{"formula": "CH3OH* dissociation to CH2OH* + H* on PF3/Ru(0001) with 2.9 PF3 species/nm²", "case": "surface cell area 1.02 nm²", "xc": "harmonic transition-state theory on optB88-vdW//rev-vdW-DF2", "remark": "the same calculation in rev-vdW-DF2 missed its lab check on clean surfaces' barriers; any barrier to entering the layer is left out", "log10 of the unblocked reaction probability per gas-surface encounter at 300 °C (no blocking by the layer)": -1.8}
{"formula": "CH3CH2OH* dissociation to CH3CH2O* + H* on CO/Ir(111) with 7.8 CO species/nm²", "case": "surface cell area 1.03 nm²", "xc": "harmonic transition-state theory on RPBE//rev-vdW-DF2", "remark": "the layer rearranges into a higher form than its reference, and a lower one may exist; any barrier to entering the layer is left out", "log10 of the unblocked reaction probability per gas-surface encounter at 300 °C (no blocking by the layer)": -17.6}
{"formula": "the reaction Ni(CH2CHCH2)(Cp)* → Ni(CH2CHCH2)* + (Cp)* on Ni/Si-terminated NiSi(111) precovered with 4.3 I per nm²", "case": "1.16 nm² cell", "xc": "harmonic transition-state theory on r²SCAN+rVV10//rev-vdW-DF2", "remark": "the same calculation in rev-vdW-DF2 missed its lab check on clean surfaces' barriers; the layer rearranges into a higher form than its reference, and a lower one may exist; any barrier to entering the layer is left out; DFT didn't follow the whole path; may be too fast, as any rise to the separated fragments isn't counted", "log10 of the unblocked reaction probability per gas-surface encounter at 300 °C (no blocking by the layer)": -3.8}
{"formula": "reaction Si2Cl6* → SiCl2SiCl3* + Cl* on Si-terminated PtSi(011) (axes b < a < c) precovered with 3.8 CH2CHCH2 per nm²", "case": "surface cell area 1.58 nm²", "xc": "harmonic transition-state theory on RPBE//rev-vdW-DF2", "remark": "the barrier may be too high, as the path starts above the reactants' lowest state; the barrier may be too low, as DFT didn't follow the whole path; may be too fast, as any rise to the separated fragments isn't counted", "log10 of the unblocked reaction probability per gas-surface encounter at 300 °C (no blocking by the layer)": -18.3}
{"formula": "SiH3N(CH3)2* splitting into N(CH3)2* and SiH3* on the (111) facet of C54-TiSi2, Si-terminated, with 5.9 I per nm² preadsorbed", "case": "surface cell area 1.36 nm²", "xc": "harmonic transition-state theory on rev-vdW-DF2", "remark": "this method missed its lab check on clean surfaces' barriers; the layer has a lower arrangement that the search missed; the surface itself rearranges; any barrier to entering the layer is left out; may be too fast, as any rise to the separated fragments isn't counted", "log10 of the unblocked reaction probability per gas-surface encounter at 300 °C (no blocking by the layer)": -7.5}
{"formula": "the reaction HCHO* → CH2* + O* on Rh(111) precovered with 1.9 (MeCp) per nm²", "case": "1.57 nm² cell", "xc": "harmonic transition-state theory on rev-vdW-DF2", "remark": "this method missed its lab check on clean surfaces' barriers; any barrier to entering the layer is left out", "log10 of the unblocked reaction probability per gas-surface encounter at 300 °C (no blocking by the layer)": -3.8}
{"formula": "the reaction Co(CH2CHCH2)(CO)3* → Co(CH2CHCH2)(CO)2* + CO* on Co/Si-terminated CoSi(100) precovered with 5.1 CH3 per nm²", "case": "1.56 nm² cell", "xc": "harmonic transition-state theory on RPBE//rev-vdW-DF2", "remark": "may be too fast, as any rise to the separated fragments isn't counted", "log10 of the unblocked reaction probability per gas-surface encounter at 300 °C (no blocking by the layer)": -18.4}
{"formula": "reaction Ru(Me-amd)2(CO)2* → Ru(Me-amd)(CO)2* + Me-amd* on Al-terminated RuAl(100) precovered with 1.9 Me-amd per nm²", "case": "1.61 nm² cell, Me-amd: N,N'-dimethylacetamidinate", "xc": "harmonic transition-state theory on r²SCAN+rVV10//rev-vdW-DF2", "remark": "the same calculation in rev-vdW-DF2 missed its lab check on clean surfaces' barriers; any barrier to entering the layer is left out; DFT didn't follow the whole path; may be too fast, as any rise to the separated fragments isn't counted", "log10 of the unblocked reaction probability per gas-surface encounter at 300 °C (no blocking by the layer)": 0.0}